Simulation summary

Crystal	System	Theory	Remark	Result
B on an interstitial site at the (131) twin boundary in C54-structured TiSi2	one impurity atom per 0.73 nm², a being the shortest cell edge and c the longest	RPBE	not checked against measurements	ground-state-site segregation energy from an interstitial site in bulk TiSi2 (negative if energetically favourable) -0.31 eV
interstitial H at the coincidence interface of C54 TiSi2(001) with Ti-terminated TiN(111)	most stable interstitial site, one solute atom per 1.38 nm², matched at 7:19 surface cells, rotated by 4.2°, TiN strained by -3.1% and -3.6%, with a the shortest axis and c the longest	r2SCAN meta-GGA	not checked against measurements; an idealized interface, with no sites tried inside the TiN; may not be fully relaxed; the host has moments that may be an artifact; the interface was relaxed in a higher electronic state	ΔE for moving the solute from an interstitial site in bulk TiSi2 to the segregation site (negative = downhill) -1.10 eV